We ran RPBE on Al substituting for Si at the Σ3 (112)[1-10] symmetric tilt grain boundary in fluorite CoSi2 (0.96 solute atoms per nm²) (remark: not checked against measurements) and found that its segregation energy from the same sort of site in bulk CoSi2 (negative if bound) (most stable site) is -0.47 eV.